Computed values

| Crystal | System | Functional | Remark | Arrhenius activation energy Ea with the adsorbed state as initial state, T = 250 °C [eV] | Common logarithm of the forward reaction rate coefficient (per second, from the adsorbed state) at 250 °C | log kb (base 10, backward reaction, s⁻¹) at 250 °C | log10 of the reactive sticking probability at 250 °C |
|---|---|---|---|---|---|---|---|
| amorphous SiO2 bearing 4.1 fluorine atoms per square nanometer | reaction Ru(tmm)(CO)3 → Ru(tmm)(CO)2* + CO (Ru(tmm)(CO)3 = tricarbonyl(trimethylenemethane)ruthenium), 1.45 nm² slab cell, gas phase at 10 Pa | transition-state theory on HSE06-D3(BJ)//r²SCAN+rVV10 | r2SCAN+rVV10 missed its lab check on sticking probabilities; a lower path may exist; one patch of a glass that a learned potential made; the slab has a lower form | 2.14 | -6.8 | 8.8 | -17.7 |